the polar Pca2₁ phase of HfO2 with 3.12 cat.% Ca and 3.12 cat.% Mo (unstressed, disorder represented by a single Hf30CaMoO64 quasirandom cell) was studied in r2SCAN+rVV10, where its effective coordination number (ECN) of Ca equals 6.8, its mean bond length around Ca equals 2.291 Å, its effective coordination number (ECN) of Hf equals 6.7, its mean bond length around Hf equals 2.129 Å, its effective coordination number (ECN) of Mo equals 6.1 and its mean bond length around Mo equals 1.965 Å.
Within r2SCAN+rVV10, antipolar o-Hf0.5Zr0.5O2 (Pbca) with 6.25% Ca cation substitution compensated by 3.12% vacancies on the O sublattice (polar-phase (001) in-plane lattice, ε∥ = +2%, this phase in its lowest-energy epitaxial orientation, single quasirandom Hf15Zr15Ca2O62 supercell) is found to have an effective coordination number (ECN) of Ca of 5.9, a mean bond length around Ca of 2.332 Å, an effective coordination number (ECN) of Hf of 6.6, a mean bond length around Hf of 2.133 Å, an effective coordination number (ECN) of Zr of 6.6 and a mean bond length around Zr of 2.155 Å.
polar orthorhombic (Pca21) HfO2 with Ca on 3.12% of the cation sites and W on 3.12% of the cation sites (stress-free, one quasi-random Hf30CaWO64 cell) was studied in r2SCAN+rVV10, where its effective coordination number (ECN) of Ca equals 6.8, its mean bond length around Ca equals 2.291 Å, its effective coordination number (ECN) of Hf equals 6.7, its mean bond length around Hf equals 2.129 Å, its effective coordination number (ECN) of W equals 6.3 and its mean bond length around W equals 1.974 Å.